First-principles data

Mn2 supported on trimethylsilylated α-cristobalite SiO₂(101) with OSiMe3 and OH surface densities of 2.4 and 2.4 nm⁻², respectively, most stable of the structures adsorbed flat by r2SCAN+rVV10 (remark: may include a change of the surface itself; an atom lies within the surface) => minimum Mn-Mn interatomic distance in the cluster 2.61 Å, distance to the nearest surface O atom 2.34 Å, Bader net charge on the supported cluster (positive = electron-deficient) 0.24 e, net spin magnetisation of the cluster by Hirshfeld partitioning 9.7 μ_B, cluster–substrate binding energy excluding the relaxation of the detached cluster (positive = bound) 0.60 eV
Mn_6/β-Si₃N₄(101̄0) with surface NH₂ and NH densities of 4.5 and 4.5 nm⁻², respectively, most stable 3D or vertical isomer by r2SCAN+rVV10 (remark: its magnetic state differs between methods) => minimum Mn-Mn interatomic distance in the cluster 2.55 Å, distance to the nearest surface N atom 2.18 Å, Bader net charge on the supported cluster (positive = electron-deficient) 0.18 e, net spin magnetisation of the cluster by Hirshfeld partitioning 17.4 μ_B, cluster–substrate binding energy excluding the relaxation of the detached cluster (positive = bound) 3.27 eV